{"compound": "rhombohedral KBO2", "space_group": "R-3c", "method": "HSE06", "calculated least direct gap [eV]": 5.98, "calculated band gap with spin-orbit coupling [eV]": 5.98}
{"compound": "trigonal Sc4Mg3In2", "space_group": "P-3m1", "method": "r2SCAN", "colour CIELAB (L*)": 78, "colour CIELAB (a*)": 3, "colour CIELAB (b*)": 8, "colour CIELAB (C*)": 9}
{"compound": "triclinic Rb2Cu3PuF12", "space_group": "P-1", "method": "r2SCAN+U", "site moments (Pu) [μB]": 3.52}
{"compound": "monoclinic La3Pd4Zn2", "space_group": "C2/m", "method": "r2SCAN", "resistivity times mean free path along worst axis [×10⁻¹⁶ Ω m²]": 24.8}
{"compound": "hexagonal VNi6Pt", "space_group": "P-6m2", "method": "r2SCAN", "shear modulus [GPa]": 83.4, "Young's modulus [GPa]": 222, "Poisson ratio": 0.33, "density [g/cm³]": 10.9, "hydrostatic bulk modulus [GPa]": 215, "universal anisotropy index": 0.27}
{"compound": "orthorhombic La2CoSn4", "space_group": "Amm2", "method": "r2SCAN", "largest spin moment within a sphere [μB]": 1.32}
{"compound": "rhombohedral Ti2Rh2In3", "space_group": "R-3m", "method": "r2SCAN", "energy of formation [eV/atom]": -0.51}
{"compound": "tetragonal LaCuBN", "space_group": "P4/nmm", "method": "r2SCAN", "resistivity times mean free path along worst axis [×10⁻¹⁶ Ω m²]": 17.2}
{"compound": "hexagonal Ni6PtSb", "space_group": "P-6m2", "method": "r2SCAN", "reflectance (450 nm) [%]": 55, "reflectance (550 nm) [%]": 63, "reflectance (633 nm) [%]": 65, "reflectance (650 nm) [%]": 65}
{"compound": "tetragonal InCrSeF2", "space_group": "P4/mmm", "method": "r2SCAN", "unscreened plasma energy of free electrons [eV]": 5.39, "least unscreened plasma energy over polarisations [eV]": 2.91, "lowest plasmon [eV]": 9.43, "plasmonic quality −ε1/ε2 at 633 nm": 1.2, "sunlight absorbed by an opaque piece [%]": 45, "daylight through a 10 nm film [%]": 80}
{"compound": "monoclinic LiP2", "space_group": "P21/c", "method": "HSE06", "calculated least direct gap [eV]": 2.23, "calculated band gap with spin-orbit coupling [eV]": 1.83}
{"compound": "orthorhombic MgAg4Zn3", "space_group": "Pmm2", "method": "r2SCAN", "states at the Fermi level [per eV per atom]": 0.26}
{"compound": "BaMgInSn2", "space_group": "I-4m2", "method": "r2SCAN", "interband ε2 (0.5 eV)": 30, "interband ε2 (0.75 eV)": 19, "interband ε2 (1 eV)": 18, "interband ε2 (1.25 eV)": 18, "interband ε2 (1.5 eV)": 17, "interband ε2 (2 eV)": 25}
{"compound": "orthorhombic Ba8InSn2", "space_group": "Immm", "method": "r2SCAN", "states at Fermi level with spin-orbit coupling [per eV per atom]": 0.45}
{"compound": "triclinic C14H28N2O8", "space_group": "P-1", "method": "r2SCAN+rVV10 shifted to the HSE06 gap", "refractive index at long wavelengths": 1.58, "electronic permittivity": 2.51, "refractive index at 589 nm": 1.60, "birefringence at long wavelengths": 0.149, "birefringence at 589 nm": 0.156, "Abbe number": 70}
{"compound": "hexagonal Mg3Rh2AgIn3", "space_group": "P-62m", "method": "r2SCAN", "volume [Å³/atom]": 18.1}